Calculated properties

Cd6S4TeSe in Cm / PBEsol+D3(BJ) (remark: doubtful: it includes the strain energy of another functional's geometry) / mixing energy relative to Cd3S2Se and Cd3S2Te in the Cmc21 structure 2.490 meV/atom